With HSE06+BSE, we obtain for monoclinic benzene (C6H6) in P21/c a binding energy of the first direct exciton of 2.190 eV, a lowest bright exciton energy of 4.690 eV and a n(589 nm) with excitonic effects of 1.838.
With HSE06+BSE, we obtain for RbScGaF7 in Amm2 (uniaxial [001] strain of -2.4%) a binding energy of the first direct exciton of 1.550 eV, a lowest bright exciton energy of 6.128 eV and a n(589 nm) with excitonic effects of 1.597.
With HSE06+BSE, we obtain for CdNb2O6 in C2/m (-3.6% biaxial strain in the (001) plane) a binding energy of the first direct exciton of 0.490 eV, a reflectance R at λ = 589 nm of 14.63 % and a refractive index at a wavelength of 589 nm of 2.239.
With HSE06+BSE, we obtain for CaGeC2O6 in R-3 a binding energy of the first direct exciton of 0.985 eV, a lowest bright exciton energy of 4.130 eV, an optical absorption threshold at 10 per micron of 3.913 eV, a reflectance R at λ = 589 nm of 12.27 % and a refractive index at a wavelength of 589 nm of 2.078.
Calculations on CF5NS2 in P-1 (at 6 GPa) with HSE06+BSE yield a binding energy of the first direct exciton of 2.744 eV.
With HSE06+BSE, we obtain for CaHF in P4/nmm a binding energy of the first direct exciton of 0.865 eV and a n(589 nm) with excitonic effects of 1.846.
With HSE06+BSE, we obtain for C4H8N10O8 in P-1 ((010) plane strained biaxially by -1.6%) a binding energy of the first direct exciton of 2.103 eV and a lowest bright exciton energy of 2.181 eV.
Calculations on AgNCO in P2_1/m (at 4.5 GPa) with G0W0+BSE yield a binding energy of the first direct exciton of 0.594 eV and a n(589 nm) with excitonic effects of 2.096.
With HSE06+BSE, we obtain for TlSeO2F in P2_1/m (cell parameters taken from KSeO2F) a binding energy of the first direct exciton of 0.946 eV, a lowest bright exciton energy of 2.647 eV and a n(589 nm) with excitonic effects of 2.203.
With HSE06+BSE, we obtain for C3H5N9 in P-1 ((001) plane strained biaxially by -1%) a binding energy of the first direct exciton of 1.563 eV, a lowest bright exciton energy of 3.659 eV and a n(589 nm) with excitonic effects of 1.780.
Calculations on Ba2CaMoO6 in C2/m with HSE06+BSE yield a binding energy of the first direct exciton of 1.101 eV and a lowest bright exciton energy of 3.104 eV.
Calculations on xenon tetrafluoride in I4/m (shear strain of +1.5% between the [001] and [110] directions) with HSE06+BSE yield a binding energy of the first direct exciton of 3.496 eV and a lowest bright exciton energy of 3.581 eV.